First-principles data

Calculations on the (100) Zn₂BaAsSb surface (space group P4/nmm) (9.7 Å film) with DFT-HSE06 (remark: doubtful: it includes the strain energy of another functional's geometry) yield a surface energy of 0.45 J/m2.
Calculations on a neutral vacant Hf site (Va_Hf) in TaHfScO₆ (space group P4₂nm) (36-atom cell) with DFT-r2SCAN yield a net spin moment of the cell of 4 μB and a largest spin moment on one atom of 1.056 μB.
With r²SCAN+SOC, we obtain for Ba2PdSn6 (space group P-3m1) a density of states within about 0.2 eV of the Fermi level of 0.357 states/eV per atom.
Calculations on a vanadium-on-Cr substitution in CrCoCu₂O₄ (space group C2/m) (1 in 4) with DFT-r2SCAN yield a substitution energy of -0.33 eV.
With DFT-HSE06, we obtain for the (100) ZnCu₃Ni₄ surface (space group I4/mmm) (7.9 Å film) (remark: doubtful: the cells may be in different spin or electronic states, so their differences needn't come from the stated change) a work function of 4.76 eV.
With PBEsol+DMFT, we obtain for In substituting for Ge in IrCoGe2 (space group Fm-3m) (1 in 16) a largest lasting moment of a d shell in the paramagnet of 0.896 μB and a largest instantaneous moment of a d shell of 1.544 μB.
With DFT-HSE06, we obtain for a (11-20) film of Mg2PbS3 (about 8 Å thick (on the ordered crystal's own axes)) a computed smallest direct gap of 2.277 eV.
Calculations on the (010) GaRu₂V₂ surface (space group Cmcm) (10.6 Å film) with DFT-PBEsol yield a density of states within about 0.2 eV of the Fermi level of 1.032 states/eV per atom.
With DFT-PBEsol, we obtain for the (010) Mg₃Se₂Te surface (space group Cc) (19.4 Å film) a surface energy of 0.42 J/m2.
Calculations on AuScBaTe₃ (space group Cmcm) with AM05 yield a volume of 29.6 Å³/atom.
With HSE12s, we obtain for Cu₄SrAs₂ (space group P4₂/mnm) a density of states within about 0.4 eV of the Fermi level of 0.144 states/eV per atom.
Calculations on the (100) surface of Zr6AuAg (space group I4/mmm) (4.5 Å film) with DFT-PBEsol yield a work function of 3.93 eV.